When SnLa2F8 in R-3m, #166 is calculated with r2SCAN, the crystallographic density D_x is 5.69 g/cm^3, the signed distance to the hull of all other phases (positive above) is 67 meV atom⁻¹ and the cohesive energy is 5.52 eV atom⁻¹.

When Sc3Ta2TlB8Bi in P3m1 is calculated with r2SCAN, the crystallographic density D_x is 8.68 g/cm^3, the signed distance to the hull of all other phases (positive above) is 127 meV atom⁻¹, the cohesive energy is 6.20 eV atom⁻¹ and the density of states at the Fermi level is 0.23 per eV per atom.

We ran r²SCAN+rVV10 on GaMoGe2 in I4/mmm, #139 and found that its crystallographic density D_x is 7.87 g/cm^3, its signed distance to the hull of all other phases (positive above) is 160 meV atom⁻¹, its cohesive energy is 4.28 eV atom⁻¹ and its density of states at the Fermi level is 0.28 per eV per atom.

When LaAlO3 (perovskite, R-3c) is measured, the density is 6.532 g/cm³ (from unit-cell volume). We ran r2SCAN on LaAlO3 in Imma and found that its crystallographic density D_x is 6.51 g/cm^3, its signed distance to the hull of all other phases (positive above) is -69 meV atom⁻¹ and its cohesive energy is 6.83 eV atom⁻¹.

When RuMgSr2Si2 in P4/nmm, #129 is calculated with PBEsol, the crystallographic density D_x is 4.25 g/cm^3, the signed distance to the hull of all other phases (positive above) is 15 meV atom⁻¹ and the density of states at the Fermi level is 0.27 per eV per atom.

We ran PBE0 on Pa4Tl11NaF32 in Amm2, #38 and found that its crystallographic density D_x is 6.80 g/cm^3.

When As15F79CO in Cm, #8 is calculated with rev-vdW-DF2, the crystallographic density D_x is 3.02 g/cm^3 and the signed distance to the hull of all other phases (positive above) is 21 meV atom⁻¹.

We ran r²SCAN+U on La7Ni8InO32 in P1, #1 and found that its crystallographic density D_x is 5.63 g/cm^3 and its signed distance to the hull of all other phases (positive above) is 195 meV atom⁻¹.

As measured, V2O5 (Pmmn) has a density of 3.36 g/cm³ (293 K) and a cohesive energy of 5.6292 eV per atom (0 K). When V2O5 in P4/nmm, #129 is calculated with r2SCAN, the crystallographic density D_x is 3.37 g/cm^3, the signed distance to the hull of all other phases (positive above) is 32 meV atom⁻¹ and the cohesive energy is 5.81 eV atom⁻¹.

We ran r2SCAN on Hf4Sc3N8 in R-3m, #166 and found that its crystallographic density D_x is 8.74 g/cm^3, its signed distance to the hull of all other phases (positive above) is 73 meV atom⁻¹, its cohesive energy is 7.02 eV atom⁻¹ and its density of states at the Fermi level is 0.11 per eV per atom.

We ran r2SCAN on SnHPO3 in C2/m and found that its crystallographic density D_x is 3.34 g/cm^3, its signed distance to the hull of all other phases (positive above) is 20 meV atom⁻¹ and its cohesive energy is 4.53 eV atom⁻¹.

When AcTaO4 in C2/c is calculated with r2SCAN, the crystallographic density D_x is 8.82 g/cm^3, the signed distance to the hull of all other phases (positive above) is 28 meV atom⁻¹ and the cohesive energy is 7.29 eV atom⁻¹.

When Ru3Pa in Pm-3m, #221 is calculated with r2SCAN, the crystallographic density D_x is 13.71 g/cm^3, the signed distance to the hull of all other phases (positive above) is -10 meV atom⁻¹, the cohesive energy is 6.69 eV atom⁻¹ and the density of states at the Fermi level is 1.01 per eV per atom.

We ran r²SCAN+rVV10 on SnCs6O in R3m, #160 and found that its crystallographic density D_x is 3.59 g/cm^3, its signed distance to the hull of all other phases (positive above) is 50 meV atom⁻¹, its cohesive energy is 1.90 eV atom⁻¹ and its density of states at the Fermi level is 0.61 per eV per atom.

We ran r²SCAN+rVV10 on ScNdSi in I4/mmm, #139 and found that its crystallographic density D_x is 4.96 g/cm^3, its signed distance to the hull of all other phases (positive above) is -28 meV atom⁻¹ and its density of states at the Fermi level is 0.51 per eV per atom.

When TiVSbO6 in P42nm is calculated with r²SCAN+U, the crystallographic density D_x is 5.38 g/cm^3 and the signed distance to the hull of all other phases (positive above) is 9 meV atom⁻¹.

We ran r2SCAN on NbSrO3 in P-1, #2 and found that its crystallographic density D_x is 5.30 g/cm^3, its signed distance to the hull of all other phases (positive above) is 157 meV atom⁻¹ and its cohesive energy is 6.29 eV atom⁻¹.

When SnMgSe3 in R-3, #148 is calculated with r²SCAN+rVV10, the crystallographic density D_x is 5.19 g/cm^3 and the cohesive energy is 3.45 eV atom⁻¹.

Experiment gives CaSiO3 (Pm-3m) a density of 4.25 g/cm³ (perovskite). When cubic CaSiO3 perovskite in Pm-3m is calculated with PBEsol, the crystallographic density D_x is 4.24 g/cm^3 and the signed distance to the hull of all other phases (positive above) is 141 meV atom⁻¹.

When Sc4Bi4Ba7KO24 in P-43m, #215 is calculated with r2SCAN, the crystallographic density D_x is 6.77 g/cm^3, the signed distance to the hull of all other phases (positive above) is 21 meV atom⁻¹, the cohesive energy is 5.27 eV atom⁻¹ and the density of states at the Fermi level is 0.36 per eV per atom.

We ran r²SCAN+rVV10 on BiGe4Te5 in Immm and found that its crystallographic density D_x is 6.86 g/cm^3, its signed distance to the hull of all other phases (positive above) is 121 meV atom⁻¹, its cohesive energy is 3.13 eV atom⁻¹ and its density of states at the Fermi level is 0.37 per eV per atom.

Experimentally, VMg2BiO6 (Cmcm) has a density of 5.093 g/cm³ (single crystal, calculated from X-ray cell, single-crystal X-ray diffraction). We ran r2SCAN on VMg2BiO6 in Pnma, #62 and found that its crystallographic density D_x is 5.09 g/cm^3, its signed distance to the hull of all other phases (positive above) is 4 meV atom⁻¹ and its cohesive energy is 5.22 eV atom⁻¹.

When Cu2S3 in C2 is calculated with r²SCAN+rVV10, the crystallographic density D_x is 4.67 g/cm^3, the signed distance to the hull of all other phases (positive above) is 163 meV atom⁻¹ and the cohesive energy is 3.58 eV atom⁻¹.

When Hf4CdB6Bi in P3m1, #156 is calculated with PBEsol, the crystallographic density D_x is 11.50 g/cm^3, the signed distance to the hull of all other phases (positive above) is 57 meV atom⁻¹ and the density of states at the Fermi level is 0.37 per eV per atom.

We ran r²SCAN+rVV10 on Mg6Ca15Sb4As2S12 in C2/m, #12 and found that its crystallographic density D_x is 3.10 g/cm^3, its signed distance to the hull of all other phases (positive above) is 76 meV atom⁻¹ and its cohesive energy is 4.35 eV atom⁻¹.

We ran r2SCAN on Co3FeMnSi in P3m1, #156 and found that its crystallographic density D_x is 7.86 g/cm^3, its signed distance to the hull of all other phases (positive above) is 28 meV atom⁻¹, its cohesive energy is 4.83 eV atom⁻¹ and its density of states at the Fermi level is 0.22 per eV per atom.

When TiSr4O6 in R-3c, #167 is calculated with r2SCAN, the crystallographic density D_x is 5.04 g/cm^3, the signed distance to the hull of all other phases (positive above) is 60 meV atom⁻¹ and the cohesive energy is 5.78 eV atom⁻¹.

We ran r2SCAN on HfCo2Si in Cmcm, #63 and found that its crystallographic density D_x is 10.00 g/cm^3, its signed distance to the hull of all other phases (positive above) is 50 meV atom⁻¹ and its cohesive energy is 5.71 eV atom⁻¹.

We ran r2SCAN on ScP5O14 in Pnma, #62 and found that its crystallographic density D_x is 2.94 g/cm^3, its signed distance to the hull of all other phases (positive above) is 26 meV atom⁻¹ and its cohesive energy is 5.50 eV atom⁻¹.

When Ir5FeY2B2 in P4/mbm, #127 is calculated with r2SCAN, the crystallographic density D_x is 14.15 g/cm^3, the signed distance to the hull of all other phases (positive above) is 53 meV atom⁻¹, the cohesive energy is 6.78 eV atom⁻¹ and the density of states at the Fermi level is 0.29 per eV per atom.

When Al6Ga11ZnNi18 in P-62m, #189 is calculated with r2SCAN, the crystallographic density D_x is 6.83 g/cm^3, the cohesive energy is 4.26 eV atom⁻¹ and the density of states at the Fermi level is 0.378 per eV per atom.

When SiO2 (P3221) is measured, the density is 2.65 g/cm³ (β-quartz (low-temperature form, trigonal), 293 K) and the cohesive energy is 1851 kJ/mol (quartz, 0 K). When α-quartz SiO2 in P3221, #154 is calculated with r²SCAN+rVV10, the crystallographic density D_x is 2.71 g/cm^3, the signed distance to the hull of all other phases (positive above) is -378 meV atom⁻¹ and the cohesive energy is 6.56 eV atom⁻¹.